First-principles data

Q: What does GGA-PBEsol give for Hg substituting for In in Cs2KInCl6 [Fm-3m] (1 in 4)?
A: The total magnetic moment per cell is 1 Bohr magnetons and the largest on-site spin moment is 0.159 Bohr magnetons.

Task: estimate the GGA-PBEsol result for a hydrogen substitutional on oxygen (HO) (site 2 of 3) in strontium tin oxide (SrSnO₃) [P2₁/m] (1 in 18).
Answer: total magnetic moment per cell 1 Bohr magnetons and largest on-site spin moment 0.190 Bohr magnetons

Task: estimate the HSE06 hybrid DFT result for a hafnium substitutional on vanadium (Hf_V) in paramontroseite vanadium(IV) oxide [Pnma] (1 in 8).
Answer: total magnetic moment per cell 7 Bohr magnetons

Task: estimate the HSEsol result for a neutral titanium-on-molybdenum antisite (TiMo) (site 1 of 3) in C₂Mo₃N₂Ti [P3m1] (32-atom cell).
Answer: total magnetic moment per cell 4.551 Bohr magnetons and largest on-site spin moment 0.550 Bohr magnetons

Task: estimate the GGA-PBEsol result for an iron substitutional on silicon (FeSi) in zinc metasilicate (ZnSiO₃) [Ibam] (1 in 8).
Answer: total magnetic moment per cell 4 Bohr magnetons and largest on-site spin moment 2.908 Bohr magnetons

Task: estimate the PBEsol+D3(BJ) result for a cadmium substitutional on silver (CdAg) in AgF₆K [R3̄m] (1 in 4).
Answer: total magnetic moment per cell 3.001 Bohr magnetons and largest on-site spin moment 0.359 Bohr magnetons

Task: estimate the HSE12 result for a phosphorus substitutional on selenium (PSe) (site 3 of 4) in S₂Se₂SnTi [P3m1] (1 in 16) (remark: doubtful).
Answer: total magnetic moment per cell 1 Bohr magnetons and largest on-site spin moment 0.205 Bohr magnetons

Q: What does r2SCAN meta-GGA give for a neutral scandium interstitial (Scᵢ) in NbPt₂ScSn₂ [Pmn2₁] (24-atom cell)?
A: The total magnetic moment per cell is 3 Bohr magnetons and the largest on-site spin moment is 1.441 Bohr magnetons.

Task: estimate the OFR2 result for a neutral gold monovacancy (VAu) (site 2 of 2) in Au₃MnPd₁₂ [P4/mmm] (32-atom cell) (remark: doubtful).
Answer: total magnetic moment per cell 9.957 Bohr magnetons

Q: What does GGA-PBEsol give for a zirconium substitutional on tantalum (ZrTa) in K₄NbO₁₂Ta₃ [Im3̄m] (1 in 6) (remark: doubtful)?
A: The total magnetic moment per cell is 0.304 Bohr magnetons and the largest on-site spin moment is 0.029 Bohr magnetons.

Q: What does TASK give for Si substituting for As in Ca4AsS2Cl [I4/mmm] (1 in 4)?
A: The total magnetic moment per cell is 1 Bohr magnetons and the largest on-site spin moment is 0.250 Bohr magnetons.

Q: What does GGA-PBEsol give for an iron substitutional on cobalt (FeCo) in CoO₆PtSr₃ [R3̄c] (1 in 4)?
A: The total magnetic moment per cell is 13 Bohr magnetons.

Task: estimate the PBEsol+SOC result for Pt substituting for Ge in Mg2GeO4 [Fd-3m] (1 in 8).
Answer: total magnetic moment per cell 2.017 Bohr magnetons, largest on-site spin moment 1.016 Bohr magnetons and largest orbital moment magnitude on any atom 0.193 Bohr magnetons

Q: What does r2SCAN+rVV10 give for a neutral Sn vacancy in Na2MnSnSe4 [I-4] (32-atom cell)?
A: The total magnetic moment per cell is 0.000 Bohr magnetons and the largest on-site spin moment is 3.863 Bohr magnetons.

Task: estimate the GGA-PBEsol result for a hydrogen substitutional on oxygen (HO) in α-PbO2-type titanium(IV) oxide (1 in 32).
Answer: total magnetic moment per cell 0.975 Bohr magnetons and largest on-site spin moment 0.082 Bohr magnetons

Q: What does r2SCAN meta-GGA give for an indium substitutional on zirconium (InZr) in Br₂Cl₄Rb₂Zr [I4/m] (1 in 4) (remark: doubtful)?
A: The total magnetic moment per cell is 0.997 Bohr magnetons.